Calculated properties

| Crystal | Space group | System | Theory | Remark | Result |
|---|---|---|---|---|---|
| SrBiO2I | Cmcm | p-type conduction | r²SCAN + SOC | - | peak relaxation-time-normalized power factor at 300 K 11 ×10¹⁰ W/(m K² s); peak relaxation-time-normalized power factor at 600 K 23 ×10¹⁰ W/(m K² s); peak relaxation-time-normalized power factor at 900 K 32 ×10¹⁰ W/(m K² s) |
| PbTi2O6 | C2/m | electrons | r²SCAN + SOC | - | peak relaxation-time-normalized power factor at 300 K 7.2 ×10¹⁰ W/(m K² s); peak relaxation-time-normalized power factor at 600 K 20 ×10¹⁰ W/(m K² s); peak relaxation-time-normalized power factor at 900 K 34 ×10¹⁰ W/(m K² s) |
| Zr2RuPtSb2 | I-42d | mobile electrons | r²SCAN + SOC | The undoped crystal's own electrons and holes change the coefficient by 10 μV/K or more up to 10¹⁸ per cm³ at 900 K, and the second set's often at heavier doping and lower temperature too. Those values hang on the gap, and on giving electrons and holes the same relaxation time. HSE06 gives these bands a gap of 1.59 eV | maximum PF/τ at 300 K with a Seebeck coefficient of at least 100 μV/K in magnitude 9.0 ×10¹⁰ W/(m K² s) |
| alpha-anhydrous magnesium chloride | R-3m | p-type conduction | HSE06 + SOC | - | peak relaxation-time-normalized power factor at 300 K 10 ×10¹⁰ W/(m K² s); peak relaxation-time-normalized power factor at 600 K 27 ×10¹⁰ W/(m K² s); peak relaxation-time-normalized power factor at 900 K 48 ×10¹⁰ W/(m K² s) |